TiCu2Pd (space group P4/mmm) / WC / near-Fermi-level density of states (DOS, window half-width ≈ 0.4 eV): 1.307 states/eV per atom / spin polarisation near the Fermi level: 20.83 % / largest atomic spin magnetic moment: 0.629 μ_B
La2PdIrIn4 (space group Amm2) / SOGGA / near-Fermi-level density of states (DOS, window half-width ≈ 0.4 eV): 0.575 states/eV per atom / ΔH_mix relative to LaIrIn2 (Cmcm) and LaPdIn2 (Cmcm): 4.932 meV/atom
N2Te3O2 (space group C2/c, No. 15) / rMGGAC (remark: doubtful) / near-Fermi-level density of states (DOS, window half-width ≈ 0.4 eV): 0.188 states/eV per atom
HfZr5Al3N3 (space group Cm, No. 8) / HSEsol / near-Fermi-level density of states (DOS, window half-width ≈ 0.4 eV): 0.308 states/eV per atom
CrRh2Sn (space group I4/mmm, No. 139) / MS0 / near-Fermi-level density of states (DOS, window half-width ≈ 0.4 eV): 0.362 states/eV per atom / largest atomic spin magnetic moment: 2.939 μ_B
Pd9Al2Cd (space group P-3m1, No. 164) / HSE / near-Fermi-level density of states (DOS, window half-width ≈ 0.4 eV): 0.610 states/eV per atom
SnTe (space group P3m1, No. 156) / LDA / near-Fermi-level density of states (DOS, window half-width ≈ 0.4 eV): 0.143 states/eV per atom
Pd9InSb2 (space group P-3m1, No. 164), lattice parameters set to Ni9InSb2 values / r²SCAN / near-Fermi-level density of states (DOS, window half-width ≈ 0.4 eV): 0.221 states/eV per atom
tau-MnAl / LDA / near-Fermi-level density of states (DOS, window half-width ≈ 0.4 eV): 0.610 states/eV per atom / spin polarisation near the Fermi level: -42.35 % / largest atomic spin magnetic moment: 2.679 μ_B; vs experiment: MnAl (τ, P4/mmm): ordered moment = 1.94 μB (for Mn)
Ti2NbSi2 (space group P4/mbm, No. 127) / SCAN / near-Fermi-level density of states (DOS, window half-width ≈ 0.4 eV): 0.484 states/eV per atom
ordered ZrS0.5Se1.25Te0.25 (space group P3m1, No. 156) / r2SCAN-L / near-Fermi-level density of states (DOS, window half-width ≈ 0.4 eV): 0.221 states/eV per atom
PtAl (space group Pnma, No. 62) / LDA / near-Fermi-level density of states (DOS, window half-width ≈ 0.4 eV): 0.308 states/eV per atom
ordered Rb1.5K0.5N2F (space group Cm, No. 8) / GGA-PBEsol / near-Fermi-level density of states (DOS, window half-width ≈ 0.4 eV): 0.398 states/eV per atom / modulus of rigidity (Hill average): 12.05 GPa / isotropic Young's modulus in the Voigt–Reuss–Hill (VRH) scheme: 30.92 GPa / highest Γ-point phonon frequency of the simulation cell: 1904 cm-1 / ΔH_mix relative to K2N2F (C2/m) and Rb2N2F (C2/m): 2.835 meV/atom / ν (Hill average): 0.283
IrPb (space group P63/mmc) / WC / near-Fermi-level density of states (DOS, window half-width ≈ 0.4 eV): 0.604 states/eV per atom
Hf3ScPd2Au6 (space group I4mm, No. 107) / GGA-PBEsol / near-Fermi-level density of states (DOS, window half-width ≈ 0.4 eV): 0.355 states/eV per atom / modulus of rigidity (Hill average): 54.54 GPa / isotropic Young's modulus in the Voigt–Reuss–Hill (VRH) scheme: 147.9 GPa / highest Γ-point phonon frequency of the simulation cell: 240.3 cm-1 / ΔH_mix relative to Sc2PdAu3 (P4mm) and Hf2PdAu3 (P4mm): -0.911 meV/atom / ν (Hill average): 0.356
NiSi2 (space group Pnnm, No. 58) / r²SCAN / near-Fermi-level density of states (DOS, window half-width ≈ 0.4 eV): 0.300 states/eV per atom